compound & case & method & remark & Hf 4f7/2 CLS relative to the substrate component [eV] & initial-state term of ΔE_B(Hf 4f7/2) relative to the substrate line [eV] & core-hole screening contribution to the Hf 4f7/2 BE shift relative to the substrate signal [eV] \\
\hline
amorphous HfO2 surface at a coverage of 6.7 OH per nm² & surface Hf atom (bonded to 7 O, and to Cl of the adsorbate; 3.3 Å below the adsorbate-free surface's top heavy atom) beside intact adsorbed SiMe2Cl2, coverage 0.84 per nm² & r²SCAN ΔSCF on r²SCAN+rVV10 geometries & its lab check passed, but had no case like this; one small patch, and a learned potential made the glass; at best metastable, as a reacted form is lower; a bond of the surface opens; less sure for a transition metal in a compound & 0.43 & 0.44 & -0.01 \\